Computed values

According to r²SCAN, an O atom (bonded to 1 In, 1 Ga and 1 Zn; 3.05 Å from the defect) at an O vacancy holding one H (charge +1; as H on metal; the missing O was bonded to 2 Ga and 1 Zn; nearest metals Ga at 1.8 Å, Zn at 2.0 Å, Ga at 2.8 Å, In at 2.9 Å and In at 3.4 Å) in InGaZnO$_{4}$ in the amorphous phase (remark: such values missed their lab check; a learned potential made the glass; includes a lasting rearrangement of the glass) has a ¹⁷O C_Q of 5.20 MHz and an electric field gradient asymmetry parameter of 0.23.